Computed values

r2SCAN-D4//PBE0-D3(BJ) gives the gas-phase reaction MoOF4 + H2 → Mo(O)HF3 + HF (remark: not checked against measurements) a ΔH$_{rxn}$ at 298 K of 125.9 kJ mol⁻¹. ωB97M-V//PBE0-D3(BJ) gives the gas-phase reaction BH2(NHtBu) → BH2(NH2) + Me2C=CH2 (remark: not checked against measurements) a ΔH$_{rxn}$ at 298 K of 67.2 kJ mol⁻¹, a free energy change ΔG for the reaction at 298 K, 1 bar of 16 kJ mol⁻¹, a free energy change ΔG for the reaction at 500 K, 1 bar of -19 kJ mol⁻¹ and a free energy change ΔG for the reaction at 700 K, 1 bar of -53 kJ mol⁻¹. PW6B95-D3(BJ)//ωB97X-D3(BJ) gives the gas-phase silylation Rh(C2H4)2Cp + SiH4 → Rh(C2H4)2(SiH3) + CpH (remark: not checked against measurements) a Δ$_r$H(298 K) of 102.2 kJ mol⁻¹. PBE0-D3(BJ) predicts that the gas-phase reaction TiF3 → TiF2 + F has a Δ$_r$H(298 K) of 601.4 kJ mol⁻¹ and an entropy change on reaction at a temperature of 298 K and a pressure of 1 bar of 137 J/(mol K). ωB97M-V//ωB97X-D3(BJ) gives the gas-phase protolysis Co(CH2CHCH2)(CO)3 + CH3OH → Co(CH3O)(CO)3 + CH3CHCH2 (remark: this method missed its lab check on transition metals' reaction enthalpies) a Δ$_r$H(298 K) of 24.8 kJ mol⁻¹, a ΔG$_r$ at 1 bar and 100 °C of -1.9 kJ mol⁻¹, a ΔG$_r$ at 1 bar and 200 °C of -8.3 kJ mol⁻¹, a ΔG$_r$ at 1 bar and 300 °C of -14.5 kJ mol⁻¹ and a ΔG$_r$ at 1 bar and 400 °C of -20.7 kJ mol⁻¹. PBE0-D3(BJ) predicts that the gas-phase reaction IrCp(cod) + NH3 → Ir(NH2)(cod) + CpH (cod: 1,5-cyclooctadiene) (remark: not checked against measurements; a species has a lower, rearranged form) has a ΔH$_{rxn}$ at 298 K of 223.0 kJ mol⁻¹ and a reaction entropy at a temperature of 298 K and a pressure of 1 bar of 40 J/(mol K). PBE0-D3(BJ)//ωB97X-D3(BJ) predicts that the gas-phase reaction SiCl3(CH2CH2CH3) + Si(OH)2(OSiH3)2 → Si(OH)(OSiH3)2(OSiCl2(CH2CH2CH3)) + HCl (second reactant: a molecular model of a geminal silanol; surface modeled: silica) (remark: not checked against measurements) has a Δ$_r$H(298 K) of -37.7 kJ mol⁻¹. PBE0-D3(BJ)//ωB97X-D3(BJ) gives the gas-phase reaction RhCl(CO)$_2$ + H$_2$O$_2$ → Rh(OOH)(CO)$_2$ + HCl (remark: the same calculation in ωB97M-V missed its lab check on transition metals' reaction enthalpies) a Δ$_r$H(298 K) of 20.3 kJ mol⁻¹. r2SCAN-D4//ωB97X-D3(BJ) predicts that the gas-phase silylation reaction Si(OCH$_3$)$_4$ + Si$_2$H$_6$ → CH$_3$OSi(OCH$_3$)(SiH$_3$)OCH$_3$ + SiH$_3$OCH$_3$ (remark: not checked against measurements) has a Δ$_r$H(298 K) of 48.6 kJ mol⁻¹. RPBE//PBE0-D3(BJ) predicts that the gas-phase reaction Al(CH3CH(CH2)CH3)F2 → Al(CH3CH(CH2)CH3)F + F (remark: not checked against measurements) has a Δ$_r$H(298 K) of 621.4 kJ mol⁻¹. CCSD(T)//PBE0-D3(BJ) gives the gas-phase reaction CoCp(chd) + NH3 → Co(NH2)(chd) + CpH (chd: 1,3-cyclohexadiene) (remark: not checked against measurements; a ground state's spin is unsure; a large T1 diagnostic) a ΔH$_{rxn}$ at 298 K of 242.4 kJ mol⁻¹. ωB97M-V//PBE0-D3(BJ) gives the gas-phase reaction ZnCp2 + H2O → ZnCp(OH) + CpH (remark: not checked against measurements) a ΔH$_{rxn}$ at 298 K of 11.4 kJ mol⁻¹, a free energy change ΔG for the reaction at 298 K, 1 bar of 4 kJ mol⁻¹, a free energy change ΔG for the reaction at 500 K, 1 bar of -2 kJ mol⁻¹ and a free energy change ΔG for the reaction at 700 K, 1 bar of -8 kJ mol⁻¹. ωB97M(2)//PBE0-D3(BJ) gives the gas-phase reaction Sn(OiPr)4 + HF → SnF(OiPr)3 + iPrOH (remark: not checked against measurements) a ΔH$_{rxn}$ at 298 K of -24.4 kJ mol⁻¹. ωB97M-V//ωB97X-D3(BJ) gives the gas-phase reaction HfI4 + SiH3NHSiH3 → Hf(N(SiH3)2)I3 + HI (second reactant: a molecular model of an imide bridge; surface modeled: silicon nitride) (remark: not checked against measurements; the new group bends back onto the metal, which a surface may not allow) a Δ$_r$H(298 K) of 31.3 kJ mol⁻¹, a ΔG$_r$ at 1 bar and 100 °C of 40.3 kJ mol⁻¹, a ΔG$_r$ at 1 bar and 200 °C of 42.3 kJ mol⁻¹, a ΔG$_r$ at 1 bar and 300 °C of 44.0 kJ mol⁻¹ and a ΔG$_r$ at 1 bar and 400 °C of 45.6 kJ mol⁻¹. ωB97M-V//ωB97X-D3(BJ) predicts that the gas-phase reaction TaI$_5$ + HCl → TaClI$_4$ + HI (remark: this method missed its lab check on transition metals' reaction enthalpies) has a Δ$_r$H(298 K) of -20.8 kJ mol⁻¹, a ΔG$_r$ at 1 bar and 100 °C of -25.3 kJ mol⁻¹, a ΔG$_r$ at 1 bar and 200 °C of -26.8 kJ mol⁻¹, a ΔG$_r$ at 1 bar and 300 °C of -28.5 kJ mol⁻¹ and a ΔG$_r$ at 1 bar and 400 °C of -30.2 kJ mol⁻¹. ωB97M-V//PBE0-D3(BJ) gives the gas-phase reaction CH3CH2CCH → CH3CHCCH + H (remark: not checked against measurements) a Δ$_r$H(298 K) of 366.8 kJ mol⁻¹. ωB97M-V//ωB97X-D3(BJ) predicts that the ligand redistribution MoCl$_4$(g) + Al(CH$_3$)$_3$(g) → Mo(CH$_3$)Cl$_3$(g) + Al(CH$_3$)$_2$Cl(g) (remark: not checked against measurements) has a Δ$_r$H(298 K) of -65.9 kJ mol⁻¹, a ΔG$_r$ at 1 bar and 100 °C of -71.9 kJ mol⁻¹, a ΔG$_r$ at 1 bar and 200 °C of -74.0 kJ mol⁻¹, a ΔG$_r$ at 1 bar and 300 °C of -76.3 kJ mol⁻¹ and a ΔG$_r$ at 1 bar and 400 °C of -78.6 kJ mol⁻¹. r2SCAN-D4//ωB97X-D3(BJ) gives the gas-phase insertion reaction of SiCl2 with PtCl2(CO)2 giving Pt(SiCl3)Cl(CO)2 (remark: the same calculation in ωB97M-V missed its lab check on transition metals' reaction enthalpies) a Δ$_r$H(298 K) of -266.3 kJ mol⁻¹. CCSD(T)//PBE0-D3(BJ) gives the gas-phase reaction MoO2Cl → MoOCl + O (remark: not checked against measurements) a Δ$_r$H(298 K) of 604.4 kJ mol⁻¹. ωB97M(2)//PBE0-D3(BJ) gives the gas-phase reaction AlH2Br → AlHBr + H (remark: not checked against measurements) a Δ$_r$H(298 K) of 350.1 kJ mol⁻¹. ωB97M-V//PBE0-D3(BJ) gives the gas-phase reaction Zr(NMe2)3(NEt2) → Zr(NHEt)(NMe2)3 + C2H4 (remark: not checked against measurements) a ΔH$_{rxn}$ at 298 K of 82.9 kJ mol⁻¹, a free energy change ΔG for the reaction at 298 K, 1 bar of 30 kJ mol⁻¹, a free energy change ΔG for the reaction at 500 K, 1 bar of -6 kJ mol⁻¹ and a free energy change ΔG for the reaction at 700 K, 1 bar of -42 kJ mol⁻¹. optB88-vdW//PBE0-D3(BJ) predicts that the gas-phase reaction AlH(N(CH3)2)2 → AlH2(N(CH3)2) + CH3NCH2 (remark: the same calculation in ωB97M-V missed its lab check) has a Δ$_r$H(298 K) of 156.8 kJ mol⁻¹. r2SCAN-D4//ωB97X-D3(BJ) predicts that the gas-phase reaction HfF$_4$ + N$_2$H$_4$ → Hf(NH$_2$NH)F$_3$ + HF (remark: the same calculation in ωB97M-V missed its lab check on transition metals' reaction enthalpies) has a Δ$_r$H(298 K) of 63.1 kJ mol⁻¹. r2SCAN-D4//PBE0-D3(BJ) gives the gas-phase reaction Nb(OiPr)5 → Nb(OH)(OiPr)4 + propene (remark: not checked against measurements) a ΔH$_{rxn}$ at 298 K of 68.8 kJ mol⁻¹. PW6B95-D3(BJ)//ωB97X-D3(BJ) predicts that the formation of WOCl$_3$ and HCl from WOCl$_4$ and a free H atom via gas-phase abstraction (remark: the same calculation in ωB97M-V missed its lab check on transition metals' reaction enthalpies; strong spin-orbit coupling is left out) has a Δ$_r$H(298 K) of -142.5 kJ mol⁻¹. PBE0-D3(BJ)//ωB97X-D3(BJ) gives the gas-phase reaction HfCp2Cl2 + SiH(OSiH3)3 → Hf(Si(OSiH3)3)CpCl2 + CpH (second reactant: a molecular model of a hydride; surface modeled: silica) (remark: not checked against measurements) a Δ$_r$H(298 K) of 166.5 kJ mol⁻¹. CCSD(T)//PBE0-D3(BJ) gives the gas-phase reaction Ga(OiPr) → GaH + Me2CO (remark: not checked against measurements) a ΔH$_{rxn}$ at 298 K of 182.4 kJ mol⁻¹. PW6B95-D3(BJ)//ωB97X-D3(BJ) predicts that the gas-phase oxidative addition of CH$_3$CH$_2$I to W(CO)$_5$ to form W(C$_2$H$_5$)I(CO)$_5$ (remark: the same calculation in ωB97M-V missed its lab check on transition metals' reaction enthalpies) has a Δ$_r$H(298 K) of -68.4 kJ mol⁻¹. ωB97M-V//ωB97X-D3(BJ) gives the bimolecular gas-phase insertion step SiCl$_2$ + ScCl$_3$ → Sc(SiCl$_3$)Cl$_2$ (remark: this method missed its lab check on transition metals' reaction enthalpies) a Δ$_r$H(298 K) of -78.0 kJ mol⁻¹, a ΔG$_r$ at 1 bar and 100 °C of -17.0 kJ mol⁻¹, a ΔG$_r$ at 1 bar and 200 °C of 0.2 kJ mol⁻¹, a ΔG$_r$ at 1 bar and 300 °C of 17.3 kJ mol⁻¹ and a ΔG$_r$ at 1 bar and 400 °C of 34.3 kJ mol⁻¹. ωB97M(2)//PBE0-D3(BJ) predicts that the gas-phase reaction Hf(NEtMe)4 + H2O → Hf(NEtMe)3(OH) + HNEtMe (remark: not checked against measurements) has a ΔH$_{rxn}$ at 298 K of -62.5 kJ mol⁻¹. r2SCAN-D4//PBE0-D3(BJ) gives the gas-phase reaction Mg(OiPr)2 + H2O → Mg(OH)(OiPr) + iPrOH (remark: not checked against measurements) a ΔH$_{rxn}$ at 298 K of 1.4 kJ mol⁻¹. ωB97M-V//PBE0-D3(BJ) gives the gas-phase reaction BCl2(NEt2) → BHCl2 + EtN=CHMe (remark: not checked against measurements) a ΔH$_{rxn}$ at 298 K of 213.1 kJ mol⁻¹, a free energy change ΔG for the reaction at 298 K, 1 bar of 156 kJ mol⁻¹, a free energy change ΔG for the reaction at 500 K, 1 bar of 116 kJ mol⁻¹ and a free energy change ΔG for the reaction at 700 K, 1 bar of 76 kJ mol⁻¹.